Simulation summary

Calculations on Mn14CuSe14At (I-4) (element: At) with harmonic phonons (r2SCAN, with PBEsol+U's Born charges) yield a lowest optical phonon at Γ (negative if imaginary) by r2SCAN of 39 cm⁻¹, a highest phonon at Γ without the LO shift by r2SCAN of 250 cm⁻¹, a lowest phonon among the waves that double the cell (negative if imaginary) by r2SCAN of 32 cm⁻¹, a most imaginary phonon (negative, or 0 if there is none) by r2SCAN of 0 cm⁻¹, a top of the phonon spectrum by r2SCAN of 262 cm⁻¹ and a mean phonon frequency by r2SCAN of 145 cm⁻¹.

With r2SCAN, harmonic, we obtain for Ta3RhGe2C (Fd-3m) a lowest optical phonon at Γ (negative if imaginary) by r2SCAN of 79 cm⁻¹, a highest phonon at Γ without the LO shift by r2SCAN of 680 cm⁻¹, a lowest phonon among the waves that double the cell (negative if imaginary) by r2SCAN of 57 cm⁻¹, a most imaginary phonon (negative, or 0 if there is none) by r2SCAN of 0 cm⁻¹, a top of the phonon spectrum by r2SCAN of 680 cm⁻¹ and a mean phonon frequency by r2SCAN of 221 cm⁻¹.